DFT results

VW₂CN₂ in C2 (at 5 GPa) was studied in vdW-DF-C09, where its density of states within about 0.2 eV of the Fermi level equals 0.342 states/eV per atom.
Within hybrid DFT (HSE06), Cd₄Cu in I4/mmm (remark: without LO-TO splitting) is found to have a top optical phonon of 137 cm⁻¹.
Within vdW-DF3-opt2, ZrPt2Cu in I4/mmm is found to have an energy of formation of -0.85 eV per atom.
SrCo2B2N in I4/mmm (at 5 GPa) was studied in PET-OMat-S (machine-learned potential), where its volume equals 10.8 Å³ per atom.
Co₄Ti₃Fe in Im3̄m (on the lattice of Co4Mn3Fe) was studied in DFT-LDA, where its net moment equals 0.42 μB per atom.
CrHfAs₂ in P3̄m1 (-1% biaxial strain in the (0001) plane) was studied in DFT (PBEsol), where its density of states within about 0.4 eV of the Fermi level equals 0.476 states/eV per atom, its highest zone-centre vibration of the computed cell equals 267.9 cm⁻¹, its largest spin moment on one atom equals 2.565 μB, its energy relative to the unstrained cell equals 1.704 meV/atom and its mean in-plane stress, positive in tension equals -1.631 GPa.
BaLaCu₂Ge₂ in P3̄m1 was studied in PET-OMat-S (machine-learned potential), where its energy of formation equals -0.52 eV per atom.
MgCN₂ in R3̄m (at 8 GPa) was studied in DFT (r2SCAN), where its change in volume equals -6.763 %.
Within DFT (r2SCAN), Mg₂PN₃ in Cmc2₁ is found to have a mean electronic relative permittivity of 3.970 and a long-wavelength refractive index (mean over directions) of 1.992.
Within r2SCAN+rVV10, ZnHg₂Te₃ in I2₁2₁2₁ is found to have a density of states within about 0.4 eV of the Fermi level of 0.059 states/eV per atom.
Within DFT (PBEsol), MgCdSn₂O₆ in Pm is found to have a static permittivity of 9.5.
PbBiO₂F in P2₁/m (+1.5% uniaxial strain along [001], other dimensions held) was studied in DFT (PBEsol), where its calculated smallest direct gap equals 2.434 eV.